DFT results

When the elementary step Al(C₂H₅)₃Cl* + NiCl* → Al(C₂H₅)₂Cl* + Ni(C₂H₅)Cl* on Al/Ni-terminated NiAl(110) is calculated with harmonic transition-state theory on rev-vdW-DF2 (remark: this method missed its lab check on barriers; only an estimate, as no saddle converged), the lg(kf/s⁻¹) at 200 °C, site-normalised, unit coverages is 13.0, the lg(kf/s⁻¹) at 300 °C, site-normalised, unit coverages is 13.1, the lg(kf/s⁻¹) at 400 °C, site-normalised, unit coverages is 13.1 and the log10 of the backward rate constant in site⁻¹ s⁻¹ at 300 °C and unit coverages is 4.1.
When the reaction Ni(iPr-amd)2* → Ni(iPr-amd)* + iPr-amd* on Si-terminated NiSi2(111) (iPr-amd: N,N'-diisopropylacetamidinate) is calculated with harmonic transition-state theory on RPBE//rev-vdW-DF2 (remark: the path may rise further; only an estimate, as no saddle converged), the log10 of the forward rate constant in s⁻¹ at 200 °C is -0.3, the log10 of the forward rate constant in s⁻¹ at 300 °C is 2.1, the log10 of the forward rate constant in s⁻¹ at 400 °C is 3.7, the log10 of the backward rate constant in site⁻¹ s⁻¹ at 300 °C and unit coverages is -18.9 and the base-10 logarithm of the reactive sticking coefficient at 300 °C is -19.4.
When the elementary step *CH₂NH → *CH₂N + *H on tetragonal-phase MoSi₂(110) with mixed Mo/Si termination is calculated with harmonic transition-state theory on optB88-vdW//rev-vdW-DF2 (remark: the same calculation in rev-vdW-DF2 missed its lab check on barriers), the log10 of the forward rate constant in s⁻¹ at 200 °C is -0.2, the log10 of the forward rate constant in s⁻¹ at 300 °C is 2.3, the log10 of the forward rate constant in s⁻¹ at 400 °C is 4.0, the log10 of the backward rate constant in site⁻¹ s⁻¹ at 300 °C and unit coverages is -0.4 and the base-10 logarithm of the reactive sticking coefficient at 300 °C is 0.0.
We ran harmonic transition-state theory on RPBE//rev-vdW-DF2 on the dissociation of adsorbed CHCHCHC into adsorbed CHCHC and CH on Si-terminated ZrSi₂(021) (lattice parameters c < a < b) and found that its log10 of the forward rate constant in s⁻¹ at 200 °C is 0.4, its log10 of the forward rate constant in s⁻¹ at 300 °C is 2.6, its log10 of the forward rate constant in s⁻¹ at 400 °C is 4.2 and its log10 of the backward rate constant in site⁻¹ s⁻¹ at 300 °C and unit coverages is -4.2.
When *C₂H₅ + *O → *CH₃CH + *OH on Mo(110) is calculated with harmonic transition-state theory on rev-vdW-DF2 (remark: this method missed its lab check on barriers), the lg(kf/s⁻¹) at 200 °C, site-normalised, unit coverages is 0.0, the lg(kf/s⁻¹) at 300 °C, site-normalised, unit coverages is 2.3, the lg(kf/s⁻¹) at 400 °C, site-normalised, unit coverages is 3.9 and the log10 of the backward rate constant in site⁻¹ s⁻¹ at 300 °C and unit coverages is 8.7.
We ran harmonic transition-state theory on optB88-vdW//rev-vdW-DF2 on H loss from cyclo[CH₂CH₂CH₂CH₂CH₂CH₂]* to the surface, giving cyclo[CH₂CH₂CH₂CH₂CH₂CH]* + H*, on Cu(111) (remark: the same calculation in rev-vdW-DF2 missed its lab check on barriers) and found that its log10 of the forward rate constant in s⁻¹ at 200 °C is -2.5, its log10 of the forward rate constant in s⁻¹ at 300 °C is 0.0, its log10 of the forward rate constant in s⁻¹ at 400 °C is 1.9, its log10 of the backward rate constant in site⁻¹ s⁻¹ at 300 °C and unit coverages is 8.8 and its base-10 logarithm of the reactive sticking coefficient at 300 °C is -9.7.
We ran harmonic transition-state theory on rev-vdW-DF2 on the reaction Ru(CH3C(CH)C(CH2)CH3)* → Ru* + CH3C(CH)C(CH2)CH3* on Ru(0001) (remark: this method missed its lab check on barriers) and found that its log10 of the forward rate constant in s⁻¹ at 200 °C is 10.5, its log10 of the forward rate constant in s⁻¹ at 300 °C is 10.8, its log10 of the forward rate constant in s⁻¹ at 400 °C is 11.1 and its log10 of the backward rate constant in site⁻¹ s⁻¹ at 300 °C and unit coverages is 7.7.
When the reaction cyclo[CH(SiCl2)CHCHCHCH]* → (Cp)* + SiCl2* on Si-terminated Mo3Si(110) is calculated with harmonic transition-state theory on optB88-vdW//rev-vdW-DF2 (remark: the same calculation in rev-vdW-DF2 missed its lab check on barriers; the barrier may be far too high, as the path may not begin at the reactant's lowest pose), the log10 of the forward rate constant in s⁻¹ at 200 °C is 4.0, the log10 of the forward rate constant in s⁻¹ at 300 °C is 5.8, the log10 of the forward rate constant in s⁻¹ at 400 °C is 7.1 and the log10 of the backward rate constant in site⁻¹ s⁻¹ at 300 °C and unit coverages is 8.0.
When the elementary step Si(CH₃)₂(CHCH₂)* → Si(CH₃)(CHCH₂)* + CH₃* on θ-CuAl₂(001) with Al termination is calculated with harmonic transition-state theory on rev-vdW-DF2 (remark: this method missed its lab check on barriers), the log10 of the forward rate constant in s⁻¹ at 200 °C is 2.3, the log10 of the forward rate constant in s⁻¹ at 300 °C is 4.2, the log10 of the forward rate constant in s⁻¹ at 400 °C is 5.5 and the log10 of the backward rate constant in site⁻¹ s⁻¹ at 300 °C and unit coverages is 3.1.
When the reaction Al(CH3CH(CH2)CH3)(Cp)* → Al(CH3CH(CH2)CH3)* + (Cp)* on Al/Rh-terminated RhAl(110) is calculated with harmonic transition-state theory on optB88-vdW//rev-vdW-DF2 (remark: the same calculation in rev-vdW-DF2 missed its lab check on barriers), the log10 of the forward rate constant in s⁻¹ at 200 °C is 11.3, the log10 of the forward rate constant in s⁻¹ at 300 °C is 11.7, the log10 of the forward rate constant in s⁻¹ at 400 °C is 12.0 and the log10 of the backward rate constant in site⁻¹ s⁻¹ at 300 °C and unit coverages is 9.5.
When decomposition of adsorbed CHCHCCH to adsorbed CHCHC and adsorbed CH on the Rh(111) surface is calculated with harmonic transition-state theory on r²SCAN+rVV10//rev-vdW-DF2 (remark: the same calculation in rev-vdW-DF2 missed its lab check on barriers; the slab's lower magnetic state isn't used), the log10 of the forward rate constant in s⁻¹ at 200 °C is 0.3, the log10 of the forward rate constant in s⁻¹ at 300 °C is 2.5, the log10 of the forward rate constant in s⁻¹ at 400 °C is 4.1 and the log10 of the backward rate constant in site⁻¹ s⁻¹ at 300 °C and unit coverages is 0.0.
We ran harmonic transition-state theory on RPBE//rev-vdW-DF2 on the elementary step cyclo[CH₂CH₂CH₂CH₂CH₂CH₂CH₂CH]* → cyclo[CH₂CH₂CH₂CH₂CH₂CH₂CHCH]* + H* over Si-terminated IrSi(011) (lattice parameters b < a < c) and found that its log10 of the forward rate constant in s⁻¹ at 200 °C is 2.8, its log10 of the forward rate constant in s⁻¹ at 300 °C is 4.6, its log10 of the forward rate constant in s⁻¹ at 400 °C is 5.9 and its log10 of the backward rate constant in site⁻¹ s⁻¹ at 300 °C and unit coverages is 8.1.
We ran harmonic transition-state theory on rev-vdW-DF2 on the dissociation AlBr* → Al* + Br* on Al/Sc-terminated Al₃Sc(111) (remark: this method missed its lab check on barriers) and found that its log10 of the forward rate constant in s⁻¹ at 200 °C is 11.1, its log10 of the forward rate constant in s⁻¹ at 300 °C is 11.4, its log10 of the forward rate constant in s⁻¹ at 400 °C is 11.5, its log10 of the backward rate constant in site⁻¹ s⁻¹ at 300 °C and unit coverages is 9.9 and its base-10 logarithm of the reactive sticking coefficient at 300 °C is 0.0.
When the elementary step CH₃CH* → CH₃C* + H* on the Si-terminated (011) surface of PtSi (axes b < a < c) is calculated with harmonic transition-state theory on RPBE//rev-vdW-DF2, the log10 of the forward rate constant in s⁻¹ at 200 °C is -2.1, the log10 of the forward rate constant in s⁻¹ at 300 °C is 0.6 and the log10 of the forward rate constant in s⁻¹ at 400 °C is 2.5.
We ran harmonic transition-state theory on rev-vdW-DF2 on Ti(NH)F* dissociation into TiF* and NH* on the N/Ti-terminated TiN(100) surface (remark: this method missed its lab check on barriers) and found that its log10 of the forward rate constant in s⁻¹ at 200 °C is -16.7, its log10 of the forward rate constant in s⁻¹ at 300 °C is -11.5, its log10 of the forward rate constant in s⁻¹ at 400 °C is -7.9 and its log10 of the backward rate constant in site⁻¹ s⁻¹ at 300 °C and unit coverages is 8.8.
We ran harmonic transition-state theory on optB88-vdW//rev-vdW-DF2 on the surface dissociation step CH₂NH₂* + * → CHNH₂* + H* on Al/Ir-terminated IrAl(110) (remark: the same calculation in rev-vdW-DF2 missed its lab check on barriers) and found that its log10 of the forward rate constant in s⁻¹ at 200 °C is 6.6, its log10 of the forward rate constant in s⁻¹ at 300 °C is 7.6, its log10 of the forward rate constant in s⁻¹ at 400 °C is 8.4 and its log10 of the backward rate constant in site⁻¹ s⁻¹ at 300 °C and unit coverages is 3.6.